With r2SCAN, we obtain for a F–N defect pair (F_O–N_O) in ordered Hf₀.₅Zr₀.₅O₂ (Pc, monoclinic) (polar orthorhombic phase, Hf and Zr in alternate (001) planes, charge +2, on the O site with 2 Hf at 2.04 to 2.13 Å and 1 Zr at 2.17 Å and the O site with 2 Zr at 2.04 to 2.16 Å and 1 Hf at 2.13 Å, atom: Zr with 5 O at 2.04 to 2.12 Å, 1 N at 2.17 Å and 1 F at 2.38 Å, 2.2 Å from the defect) a ground-state Bader charge of Zr of 2.60 e and a change in Zr Bader charge relative to the perfect crystal of -0.07 e.

With r2SCAN, we obtain for Ni₅₀Ta₅₀ (amorphous) (without spin polarization) (remark: a learned potential made the glass) a mean Bader charge per Ni atom of -0.81 e and a mean Bader charge per Ta atom of 0.81 e.